Simulation summary

C3F6 (P-1), at a pressure of 1 GPa; r²SCAN+D4; volume 11 Å³/atom